Calculated properties

| Formula | Symmetry | Case | Functional | Remark | Result |
|---|---|---|---|---|---|
| GaBNAs | P3m1, trigonal | in the unit cell of GaBNP | DFT (PBEsol) | - | average nearest-neighbor distance ⟨dNN⟩ 1.761 Å; avg. NN distance at the As site (3 neighbors) 2.003 Å |
| paratellurite (TeO2) | - | - | DFT (PBEsol) | doubtful | average nearest-neighbor distance ⟨dNN⟩ 1.918 Å |
| NbC | Fm-3m, cubic | in the unit cell of ZrC | DFT (r2SCAN) | - | average nearest-neighbor distance ⟨dNN⟩ 2.357 Å; avg. NN distance at the Nb site (6 neighbors) 2.357 Å |
| Ga3V3N8 | P-6 | on the lattice of In3V3N8 | DFT (PBE) | - | average nearest-neighbor distance ⟨dNN⟩ 1.860 Å; avg. NN distance at the Ga site (4 neighbors) 2.053 Å |
| Ga3AlN3Sb | P3m1, trigonal | under biaxial strain of +3% in the (0001) plane, other dimensions fixed | rev-vdW-DF2 | - | average nearest-neighbor distance ⟨dNN⟩ 2.061 Å; shortest Al nearest-neighbour distance 1.902 Å; distance from Al to its farthest first-shell neighbor 1.960 Å |
| Mg3H4O5 | P-3m1, trigonal | uniaxial ε_[1-100] = +2.4%, ε⊥ = 0 | PBE+D3(BJ) | - | average nearest-neighbor distance ⟨dNN⟩ 1.346 Å; shortest O nearest-neighbour distance 0.969 Å; distance from O to its farthest first-shell neighbor 2.208 Å |
| NaBiS2 | R-3m, rhombohedral | uniaxial ε_[11-20] = +3%, ε⊥ = 0 | DFT (PBEsol) | - | average nearest-neighbor distance ⟨dNN⟩ 2.845 Å; shortest S nearest-neighbour distance 2.825 Å; distance from S to its farthest first-shell neighbor 2.968 Å |
| Ta2NbVO10 | Pm | +3% uniaxial strain along [100], other dimensions held | DFT (r2SCAN) | - | average nearest-neighbor distance ⟨dNN⟩ 1.825 Å; shortest V nearest-neighbour distance 1.596 Å; distance from V to its farthest first-shell neighbor 2.043 Å |
| GeBi2Te4 | - | sheet | DFT (r2SCAN) | - | average nearest-neighbor distance ⟨dNN⟩ 3.022 Å; thickness excluding van der Waals radii 11.33 Å; a-axis lattice constant 4.322 Å; average Te-site bond length (first coordination sphere) 3.139 Å |
| CdNiO2 | R-3m, rhombohedral | in the unit cell of MgNiO2 | DFT (PBE) | - | average nearest-neighbor distance ⟨dNN⟩ 2.068 Å; avg. NN distance at the Cd site (6 neighbors) 2.226 Å |
| GeSiO4 | C2 | +4.5% biaxial strain in the (001) plane, other dimensions held | DFT (PBE) | - | average nearest-neighbor distance ⟨dNN⟩ 1.668 Å; shortest Ge nearest-neighbour distance 1.759 Å; distance from Ge to its farthest first-shell neighbor 1.761 Å |
| GaSc2BBi4 | P3m1 | on the lattice of GaAl2BBi4 | DFT (PBE) | - | average nearest-neighbor distance ⟨dNN⟩ 2.624 Å; avg. NN distance at the Sc site (4 neighbors) 2.797 Å |
| InGaPAs | Pm, monoclinic | under biaxial strain of +3% in the (100) plane, other dimensions fixed | DFT (PBEsol) | - | average nearest-neighbor distance ⟨dNN⟩ 2.490 Å; shortest In nearest-neighbour distance 2.578 Å; distance from In to its farthest first-shell neighbor 2.669 Å |
| MnFeCoNi5 | Pmm2, orthorhombic | under biaxial strain of +3.6% in the (001) plane, other dimensions fixed | DFT (PBEsol) | - | average nearest-neighbor distance ⟨dNN⟩ 2.489 Å; shortest Fe nearest-neighbour distance 2.452 Å; distance from Fe to its farthest first-shell neighbor 2.566 Å |
| Fe8Co5Pd3 | Cmm2, orthorhombic | under biaxial strain of +3% in the (001) plane, other dimensions fixed | DFT (PBE) | - | average nearest-neighbor distance ⟨dNN⟩ 2.479 Å; shortest Fe nearest-neighbour distance 2.425 Å; distance from Fe to its farthest first-shell neighbor 3.071 Å |
| Sc2GeSiO7 | Cm | on the lattice of In2GeSiO7 | DFT (PBE) | - | average nearest-neighbor distance ⟨dNN⟩ 1.784 Å; avg. NN distance at the Sc site (6 neighbors) 2.185 Å |
| V3GeTe5Se | Fmm2 | +4.5% shear strain between [010] and [001] | DFT (PBE) | - | average nearest-neighbor distance ⟨dNN⟩ 2.699 Å; shortest Ge nearest-neighbour distance 2.702 Å; distance from Ge to its farthest first-shell neighbor 3.032 Å |
| SnGe | I212121 | -2.4% biaxial strain in the (001) plane, other dimensions held | DFT (PBEsol) | - | average nearest-neighbor distance ⟨dNN⟩ 2.535 Å; shortest Sn nearest-neighbour distance 2.589 Å; distance from Sn to its farthest first-shell neighbor 2.745 Å |
| Cu3TeS3Cl | R3m, rhombohedral | under biaxial strain of +3% in the (0001) plane, other dimensions fixed | DFT (PBEsol) | - | average nearest-neighbor distance ⟨dNN⟩ 2.323 Å; shortest Cl nearest-neighbour distance 2.460 Å; distance from Cl to its farthest first-shell neighbor 2.460 Å |
| cubic double perovskite Ba2AgO6I | - | - | DFT (PBEsol) | doubtful | average nearest-neighbor distance ⟨dNN⟩ 2.166 Å |
| HfW2Ti5C8 | C2/m | +2.25% shear strain between [010] and [001] | DFT (r2SCAN) | - | average nearest-neighbor distance ⟨dNN⟩ 2.159 Å; shortest C nearest-neighbour distance 2.136 Å; distance from C to its farthest first-shell neighbor 2.255 Å |
| K2PbSiTe4 | C2/m, monoclinic | under biaxial strain of +1.5% in the (001) plane, other dimensions fixed | DFT (PBE) | - | average nearest-neighbor distance ⟨dNN⟩ 3.061 Å; shortest Te nearest-neighbour distance 2.787 Å; distance from Te to its farthest first-shell neighbor 2.863 Å |
| AgIn | Pm-3m, cubic | in the unit cell of AgCd | DFT (r2SCAN) | - | average nearest-neighbor distance ⟨dNN⟩ 2.899 Å; avg. NN distance at the In site (8 neighbors) 2.899 Å |
| Sc3Y2Al3N8 | Cm, monoclinic | under biaxial strain of -2.4% in the (010) plane, other dimensions fixed | DFT (r2SCAN) | - | average nearest-neighbor distance ⟨dNN⟩ 2.033 Å; shortest N nearest-neighbour distance 1.893 Å; distance from N to its farthest first-shell neighbor 2.358 Å |